1. a-AlHfOxNy (Al:Hf = 56:44, O:N = 87:13): r²SCAN+rVV10 (remark: a learned potential made the glass; this method failed its lab check; its conductivities tend to be low) Allen-Feldman thermal conductivity at 100 K 0.366 W/m-K, Allen-Feldman thermal conductivity at 150 K 0.548 W/m-K, Allen-Feldman thermal conductivity at 200 K 0.696 W/m-K, Allen-Feldman thermal conductivity at 250 K 0.810 W/m-K, Allen-Feldman thermal conductivity at 400 K 1.01 W/m-K, Allen-Feldman thermal conductivity at 500 K 1.07 W/m-K